First-principles data

When Ba3SrMg2P4 (Cm) is calculated with PBEsol (remark: doubtful), the static dielectric constant ε0 is 16.9. When tetragonal AgCd2AlTe4 (I-42m) (under 1.5 GPa pressure) is calculated with r2SCAN, the static dielectric constant ε0 is 10.0.